DFT results

1. Hg2TeS (space group I-42d), temperature: 300, doping: 20: r2SCAN meta-GGA hole m*<sub>cond</sub> at p = 10²⁰ cm⁻³ and 300 K 0.74 m_0, Fermi surface complexity factor at 300 K for a hole concentration of 10²⁰ cm⁻³ 1.4, peak thermoelectric power factor (PF) for holes along the most favourable axis at 300 K with a constant relaxation time of 10 fs 5.2 μW/(cm K²), two-signed thermoelectric power at T = 300 K -71 uV/K